With PBEsol, we obtain for the (11-20) surface of Pb3Sn2Se5 [R-3m] (4.3 Å film) an E_vac − E_CBM of 3.40 eV.

Calculations on a neutral Cu vacancy in PdCu3 [P6_3/mmc] (24-site supercell) with HSE06 (remark: doubtful) yield a density of states N(E) averaged over approximately EF ± 0.4 eV of 0.250 states/eV per atom.

Calculations on a (11-20) slab of Sc4PtAu2Zn [R-3m] (4.7 Å thick film) with r2SCAN+SOC yield a density of states N(E) averaged over approximately EF ± 0.2 eV of 0.858 states/eV per atom.

Calculations on a (100) slab of KAg2SbSe4 [I-42m] (10.5 Å thick film) with HSE06 yield a slab thickness between the outermost nuclei of 10.23 Å and a shortest nearest-neighbor distance of 2.478 Å.

Calculations on a neutral Pd vacancy in Ca3Pd4Al4 [I-42m] (33-site supercell) with r2SCAN+D3(BJ) yield a density of states N(E) averaged over approximately EF ± 0.4 eV of 0.434 states/eV per atom.

With HSE06, we obtain for LaPtCu4 [F-43m] a density of states N(E) averaged over approximately EF ± 0.4 eV of 0.393 states/eV per atom.

With PBEsol, we obtain for a neutral C interstitial in Fe3Al4 [C2/m] (42-atom cell, Al-rich) an energy of formation of 1.41 eV.

Calculations on a (110) slab of Pb2HgO2Cl2 [C2/m] (3.7 Å thick film) with PBEsol yield a surface formation energy of 0.24 J/m².

With r²SCAN, we obtain for a neutral Au vacancy in PdAu [Pmma] (32-site supercell) an average outward displacement of the defect's nearest neighbors of -0.045 Å and a largest host-atom relaxation distance of 0.068 Å.

Calculations on a (100) slab of LaRh2B2N [I4/mmm] (5.8 Å thick film) with r2SCAN+rVV10 yield an electron work function of 3.93 eV.

Calculations on a (110) slab of TlInF3 [C2/m] (16.7 Å thick film) with vdW-DF3-opt1 yield a calculated E_gap of 2.13 eV.

Calculations on neutral antisite Se on the S sublattice (site 1 of 6) in Cd4Hg3S6Se [R3m] (42-site supercell) with HSE06 (remark: doubtful) yield a calculated largest gap near EF of 0.661 eV.

Calculations on HfTi7Ta4Fe4 [C2/m] with r²SCAN yield a calculated E_gap of 0.00 eV.

With r2SCAN+SOC, we obtain for a substitutional Cu impurity at the Mg site (next to 9 In and 3 Mg) in Mg4In3 [P6_3/m] (1-in-16 replacement) (remark: doubtful: it includes the strain energy of another functional's geometry) an energy of substitution of 0.64 eV.

With LDA, we obtain for a (11-20) slab of V2SiN2S2 [P-6m2] (6.0 Å thick film) (remark: doubtful: the gap is so narrow that the bands may be crossed or inverted) a calculated Eg (direct) of 0.069 eV.

With r²SCAN, we obtain for SrAu2ZnSn [I-4m2] a formation energy of -0.55 eV/atom.

Calculations on a neutral Te vacancy in CdHg2STe2 [C2] (24-atom supercell, referenced to the pure elements) with HSE06 (remark: doubtful: it includes the strain energy of another functional's geometry) yield an energy of formation of 1.26 eV.

With LDA, we obtain for a substitutional Sn impurity at the Si site in BaAu2SiSe4 [I222] (1-in-4 replacement) (remark: doubtful: it includes the strain energy of another functional's geometry) an energy of substitution of 0.51 eV.

With HSE06, we obtain for a (010) slab of MgCdZn2Se4 [Cm] (8.2 Å thick film) an ionisation energy of 6.46 eV.

Calculations on a (100) slab of HfGeTe [P4/nmm] (9.6 Å thick film) with SOGGA yield a density of states N(E) averaged over approximately EF ± 0.2 eV of 0.323 states/eV per atom.

Calculations on a (010) slab of BaPtBi3 [Pmn2_1] (19.6 Å thick film) with r²SCAN yield a surface formation energy of 0.29 J/m².

With PBEsol, we obtain for a neutral V vacancy (next to 14 V) in V3Al [Cmmm] (36-atom cell, Al-rich) an energy of formation of 3.10 eV.

With rev-vdW-DF2, we obtain for a two-dimensional structure of TlAsS2 [P-1] (2 ML) an average electron effective mass of 0.35 m_0.

With LDA, we obtain for the (010) surface of NbRu2NiAl2 [Amm2] (6.3 Å film) a density of states N(E) averaged over approximately EF ± 0.2 eV of 0.735 states/eV per atom.

With rVV10, we obtain for Sn3ZnO4 [Pm] a mean atomic volume of 19.3 Å^3/atom.

With r²SCAN, we obtain for a (100) slab of MnCo4Ni8 [C2/m] (11.7 Å thick film) an electron work function of 4.33 eV.

Calculations on V5Se2S2 [C2/m] with r²SCAN yield a lattice parameter a of 12.71 Å, a cell length b of 3.245 Å, a cell length c of 8.879 Å, a density of 5.913 g/cm³, an average nearest-neighbor distance ⟨dNN⟩ of 2.381 Å and a β (conventional cell) of 133.0 deg.

With HSE06, we obtain for a substitutional Cl impurity at the P site in V3P [Pm-3n] (1-in-8 replacement) a density of states N(E) averaged over approximately EF ± 0.4 eV of 0.325 states/eV per atom.

Calculations on Fr2AsOF5 [I4mm] with PET-MAD-S 1.6 (machine-learned potential) yield an elastic stiffness constant C44 of 4.86 GPa, a Poisson's ratio (Hill) of 0.357, an isotropic aggregate VP of 2.421 km/s, a transverse wave speed cT in a polycrystalline solid of 1.141 km/s and a Debye temperature ΘD from the average sound velocity of 138.3 K.

Calculations on a substitutional Zn impurity at the Ni site in ZrNi2Si2 [I4/mmm] (1-in-10 replacement) with PBEsol yield an energy of substitution of 1.18 eV.

With r²SCAN, we obtain for W2Au10Zn3Pd [Amm2] a calculated E_gap of 0.00 eV.

With HSE06, we obtain for a neutral Na vacancy in NaMg2AlS4 [I-42m] (64-site supercell) a calculated largest gap near EF of 3.906 eV, a total spin moment ms of the cell of 1 μ_B and a largest local magnetic moment (spin contribution) of 0.144 μ_B.